r2SCAN molecular dynamics gives the recoil ejection of SiBr from the surface of (2×1)-reconstructed silicon (100) surface with one bromine atom bonded to each dimer atom (17.36 eV of recoil energy imparted along the outward normal to the entire SiBr moiety, attached via 3 Si–Si bonds with its Si lying 2.10 Å beneath the topmost atom, 1.18 nm² simulation cell, 0 K, single run) an outward normal displacement Δz of SiBr at 77.09 fs of 3.54 Å, an outward normal displacement Δz of SiBr at 90.5 fs of 4.06 Å and an outward normal displacement Δz of SiBr at 103.54 fs of 4.55 Å.